First-principles data

crystal	system	theory	remark	shortest Cl–Mo distance between the molecule and the surface (Cl in the molecule, Mo in the surface) [angstrom]	shortest distance from the molecule's Mo to an inhibitor's S [angstrom]	z-position of the precursor Mo relative to the top heavy atom of the undisturbed layer [angstrom]	net Bader charge on the adsorbed molecule [e]
Mo(110) (clean surface)	MoCl5 adsorbed on a full inhibitor layer of ethanethiol (bound by EtSH → C2H5S* + ½ H2; 5.9 per nm²), less one molecule per cell,, simulation cell cross-section 1.54 nm²	r²SCAN+rVV10	the inhibitors move aside, over an unknown barrier	2.41	2.47	-1.9	-1.71